Mg at the symmetric [1-210] tilt grain boundary with (20-21) boundary plane in hcp Ru, substituting for Ru 1.2 Å from the boundary plane, one solute atom per 0.72 nm²; r2SCAN meta-GGA (remark: this method missed its lab check); E_seg relative to a substitutional site in bulk Ru (negative if bound): -0.11 eV